First-principles data

At the r2SCAN meta-GGA level, YPtB4 (I4/mmm) shows a L* of 73, an a* coordinate in CIELAB color space of -1, a colour coordinate b* of 8 and a CIELAB chroma C* of 8.

At the r2SCAN meta-GGA level, Ca2Pd2AgAu5 (P4/mbm) shows a L* of 76, an a* coordinate in CIELAB color space of 3, a colour coordinate b* of 5 and a CIELAB chroma C* of 6.

At the r2SCAN meta-GGA level, NbNi4B2 (Cmmm) shows a L* of 83, an a* coordinate in CIELAB color space of -1, a colour coordinate b* of 6 and a CIELAB chroma C* of 6.

According to r2SCAN meta-GGA, orthorhombic As3P (No. 25) has a L* of 80, an a* coordinate in CIELAB color space of -1, a colour coordinate b* of -2 and a CIELAB chroma C* of 2.